- Ag(0 0 1) slab, 10.4 Å thick film: PET-OMAD-S (machine-learned potential) surface energy 1.16 J/m² [experiment: Ag (Fm-3m): mean surface energy = 1.12 J/m² (solid at melting point)]
- D024 HfPd3 (P63/mmc), (0001) surface, 11.6 Å film: PET-OMAD-S (machine-learned potential) surface energy 1.69 J/m²
- CdZnS2(11-20) slab (P3m1, No. 156), 3.9 Å thick film: LDA surface energy 0.45 J/m²
- CuPt-ordered Ga2AsSb(11-20) slab, 8.5 Å thick film: PBE surface energy 0.44 J/m²
- PdAu(11-20) slab (R-3m, No. 166), 8.5 Å thick film: PET-OMat-S (machine-learned potential) surface energy 1.26 J/m²
- ZnO(11-20) slab, 4.9 Å thick film: MACE-MPA-0+D3(BJ) (machine-learned potential) surface energy 1.27 J/m²
- Cs2Pt3S2Se2(1 1 0) slab (Fmm2, No. 42), 8.4 Å thick film: MACE-MPA-0+D3(BJ) (machine-learned potential) surface energy 0.96 J/m²
- KFe2As2(1 0 1) slab (I4/mmm, No. 139), 3.6 Å thick film: PET-OMat-S (machine-learned potential) surface energy 0.78 J/m²
- chalcopyrite MgSiAs2(1 1 0) slab, 6.3 Å thick film: r²SCAN (remark: doubtful: it includes the strain energy of another functional's geometry) surface energy 0.76 J/m²
- WMo(0 1 0) slab (Cmme, No. 67), 4.4 Å thick film: PET-OMat-S (machine-learned potential) surface energy 2.84 J/m²
- HfTiSi2C4(11-20) slab (P3m1, No. 156), 8.1 Å thick film: rev-vdW-DF2 (remark: doubtful: it includes the strain energy of another functional's geometry) surface energy 1.81 J/m²
- rutile GeO2(1 1 0) slab, 12.5 Å thick film: r²SCAN (remark: doubtful: it includes the strain energy of another functional's geometry) surface energy 1.21 J/m²
- beta-MoSi2 (P6222), (0001) surface, 6.6 Å film: PBEsol surface energy 2.31 J/m²
- TiTaAl4 (Amm2), (010) surface, 7.9 Å film: PET-OMAD-S (machine-learned potential) surface energy 1.90 J/m²
- LaRuSi3(1 0 0) slab (I4mm, No. 107), 6.4 Å thick film: rev-vdW-DF2 (remark: doubtful: it includes the strain energy of another functional's geometry) surface energy 1.49 J/m²
- C54-TiSi2(0 0 1) slab, 10.7 Å thick film: r²SCAN (remark: doubtful: it includes the strain energy of another functional's geometry) surface energy 2.02 J/m²
- MnP-type PdSi(0 0 1) slab (Pnma, No. 62), 9.3 Å thick film: PBE surface energy 1.51 J/m²
- CoPtAuCu (Pmm2), (110) surface, 4.4 Å film: PBEsol (remark: doubtful: it includes the strain energy of another functional's geometry) surface energy 1.95 J/m²
- IrPt3(1 1 0) slab (P4/mmm, No. 123), 5.9 Å thick film: PET-OMat-S (machine-learned potential) surface energy 2.07 J/m²
- NaCuAs(11-20) slab (P6_3/mmc, No. 194), 6.1 Å thick film: PET-OMat-S (machine-learned potential) surface energy 0.71 J/m²
- Pb4SnS2Se3(11-20) slab (R-3m, No. 166), 6.5 Å thick film: SevenNet-0 (machine-learned potential) surface energy 0.36 J/m²
- RuNiAl3 (I4mm), (110) surface, 4.4 Å film: PET-OMat-S (machine-learned potential) surface energy 1.66 J/m²
- TaNbAs4(0 1 0) slab (Cm, No. 8), 8.4 Å thick film: PBEsol surface energy 1.84 J/m²
- B2 TiRu (Pm-3m), (110) surface, 12.9 Å film: PBE (remark: doubtful: it includes the strain energy of another functional's geometry) surface energy 2.56 J/m²
- LiSiNO(1 0 0) slab (Pca2_1, No. 29), 10.5 Å thick film: r²SCAN surface energy 1.76 J/m²
- W4Re(0001) slab (R-3m, No. 166), 13.6 Å thick film: r²SCAN (remark: doubtful: it includes the strain energy of another functional's geometry) surface energy 3.71 J/m²
- rock-salt SrTe(1 1 0) slab, 11.9 Å thick film: LAK (remark: doubtful: it includes the strain energy of another functional's geometry) surface energy 0.65 J/m²
- FeNiB(0 1 0) slab (Ima2, No. 46), 7.5 Å thick film: PBEsol surface energy 3.22 J/m²
- MoPt(0 0 1) slab (Pmma, No. 51), 14.7 Å thick film: PBEsol surface energy 2.52 J/m²
- GeBi2Se2Te2 (R-3m), (10-11) surface, 10.7 Å film: PBEsol surface energy 0.28 J/m²
- AlTaO4 (I41md), (110) surface, 9.2 Å film: rSCAN (remark: doubtful: it includes the strain energy of another functional's geometry) surface energy 1.31 J/m²
- CoCu3(1 1 0) slab (Pmmm, No. 47), 6.1 Å thick film: PET-OMat-S (machine-learned potential) surface energy 1.57 J/m²